Computed values

GGA-PBE run on AlO3Sc in R3c finished: directional harmonic mean hole mass ⟨1/mh*⟩⁻¹ = 1.103 mₑ, Hill-averaged shear modulus GH = 98.37 GPa, isotropic Young's modulus in the Voigt–Reuss–Hill (VRH) scheme = 249.2 GPa, elastic stiffness c11 = 363.6 GPa, elastic stiffness c12 = 164.2 GPa; vs measured: AlO3Sc (perovskite, Pnma): shear modulus 140 GPa (isotropic aggregate)
GGA-PBE run on AsMg6P3 in R-3m finished: directional harmonic mean hole mass ⟨1/mh*⟩⁻¹ = 0.518 mₑ